Calculated properties

GaN6Sc5 (C2/m, #12), neutral vacant scandium site (Va_Sc) (site 3 of 3), 36-atom simulation cell by hybrid DFT (HSE06) → calculated widest gap near the Fermi level 1.697 eV, calculated gap between filled and empty levels 0.000 eV
Nb4Al3 (Cmmm), Sn substituting for Al, 1 in 12 by SCAN+rVV10 (remark: doubtful: it includes the strain energy of another functional's geometry) → substitution energy 0.79 eV
Fe4Ge2Lu (P42/mnm, #136), (100)-oriented surface, 10.5 Å slab by DFT-PBEsol → mean distance to the nearest neighbour 2.373 Å, distance between the film's outermost nuclei 10.27 Å, shortest distance between two atoms 2.234 Å
Mo (molybdenum), thin film exposing the (001) face, approximately 8 Å thick, with Fe on the outermost Mo sites by DFT-PBEsol → largest spin moment on one atom 2.357 μB
Cd3SeTe2 (Cc, #9), (010)-oriented surface, 6.7 Å slab by bond-order (force field) → surface energy 0.63 J/m2
H4Ti2Zr (Fd-3m, #227), tungsten on the titanium site (W_Ti), 1 out of 16 by r2SCAN+SOC (remark: doubtful) → substitution energy 1.39 eV
Co2Fe3Mn2 (C2/m, #12) by MACE-MPA-0 (machine-learned potential) → lowest optical phonon at the zone centre (negative if imaginary) 95.91 cm⁻¹
InIrMgZr (F-43m, #216), (110)-oriented surface, 6.9 Å slab by SCAN+rVV10 → work function 4.02 eV
2H-elemental silver, copper substitutional (Cu_Ag), 1 out of 36 by r2SCAN+SOC → density of states within about 0.4 eV of the Fermi level 0.268 states/eV per atom
FePt3 (P63/mmc), neutral Pt vacancy, 24-atom cell, Pt-rich by DFT (r2SCAN) → defect formation energy 1.38 eV
Al11Re4 (P-1, #2), neutral carbon interstitial (C_i), Re-rich limit, 30-atom supercell by DFT-PBEsol → defect formation energy 1.45 eV
BiGaO3 (Pmc21, #26), (010)-oriented surface, 5.9 Å slab by DFT (LDA) (remark: doubtful: it includes the strain energy of another functional's geometry) → surface energy 1.17 J/m2
BiHf2SbTi4 (P-1, #2) by PET-MAD-S 1.6 (machine-learned potential) → shear modulus (Hill average) 38.63 GPa, Young's modulus (Hill average) 103.0 GPa, highest zone-centre vibration of the computed cell 278.0 cm⁻¹, energy of mixing from HfTi2Sb and HfTi2Bi in the Cmcm structure 4.943 meV/atom, Poisson's ratio (Hill average) 0.334, longitudinal speed of sound in a polycrystal 4.119 km/s
Bi3S6Sb (Cmc21, #36) by r2SCAN+D3(BJ) (remark: doubtful: it includes the strain energy of another functional's geometry) → energy of formation -0.37 eV/atom
Co3Cu2 (Cm, #8), neutral nitrogen interstitial (N_i), 30-atom simulation cell by DFT (r2SCAN) → largest shift of a host atom 0.149 Å
L21 GaNi2Sc by DFT-PBEsol → calculated band gap 0.00 eV
Al3CrMg2S8 (R-3m, #166), neutral vacant magnesium site (Va_Mg), 28-atom simulation cell by DFT-PBEsol → calculated widest gap near the Fermi level 0.884 eV, calculated gap between filled and empty levels 0.000 eV
Hf6PtTe2 (P31m, #157), neutral vacant tellurium site (Va_Te), vs. pure elements, 27 atoms/cell by DFT-PBEsol → defect formation energy 3.79 eV
Au3Bi2Sn2 (C2/m, #12), (110)-oriented surface, 12.1 Å slab by hybrid DFT (HSE06) (remark: doubtful: it includes the strain energy of another functional's geometry) → surface energy 0.58 J/m2
As3InPd4Sr2 (C222, #21), calcium on the strontium site (Ca_Sr), 1 out of 6 by SevenNet-l3i5 (machine-learned potential) → substitution energy 0.12 eV
At6LaLi3 (C2, #5), neutral vacant lithium site (Va_Li) (site 2 of 3), vs. pure elements, 30 atoms/cell by hybrid DFT (HSE06) (remark: doubtful: it includes the strain energy of another functional's geometry) → defect formation energy 3.43 eV
PdNi3 (P4/mmm), (110) surface, 3.6 Å film by MEAM (force field) → surface energy 1.82 J/m2
AlPdRhZn (P4mm, #99) by hybrid DFT (HSE06) → calculated band gap 0.00 eV
Mn2FeNi (P4/mmm), Cu substituting for Fe, 1 in 8 by PBEsol+DMFT → largest lasting moment of a d shell in the paramagnet 3.382 μB, largest instantaneous moment of a d shell 3.575 μB
Cl5Cs2Sc (P4/mmm, #123), sulfur on the chlorine site (S_Cl) (6-fold site), 1 out of 20 by hybrid DFT (HSE06) → calculated widest gap near the Fermi level 3.192 eV, calculated gap between filled and empty levels 1.248 eV, net spin moment of the cell 1 μB, largest spin moment on one atom 0.499 μB
HgTe4Zn3 (Cm, #8), (010)-oriented surface, 10.9 Å slab by DFT (r2SCAN) → surface energy 0.25 J/m2
AlGa2PSb2 (P1, #1), tin on the phosphorus site (Sn_P) (next to 3 Al and 1 Ga), 1 out of 6 by DFT (r2SCAN) → substitution energy 1.62 eV
PdPt4Zn5 (P4/mmm, #123), (110)-oriented surface, 6.0 Å slab by hybrid DFT (HSE06) → calculated band gap 0.00 eV
Cl6LiTiTl2 (R-3, #148), neutral vacant thallium site (Va_Tl), 40-atom simulation cell by DFT (LDA) → density of states within about 0.4 eV of the Fermi level 0.433 states/eV per atom, spin polarisation near the Fermi level 82.67 %, net spin moment of the cell 2.966 μB, largest spin moment on one atom 0.756 μB
Ba2N2Ni (I4/mmm, #139), (001)-oriented surface, 12.6 Å slab by DFT-PBEsol → largest spin moment on one atom 0.935 μB
BaSnSrTe3 (C2, #5) by DFT (LDA) (remark: doubtful: it includes the strain energy of another functional's geometry) → energy of formation -1.21 eV/atom
BiO5PPb (P-1, #2), germanium on the phosphorus site (Ge_P), 1 out of 6 by hybrid DFT (HSE06) → lattice constant a 5.932 Å, lattice constant b 7.037 Å, lattice constant c 7.031 Å, mean distance from the doped site to its 4 nearest neighbours 1.756 Å, change in volume per atom 0.160 %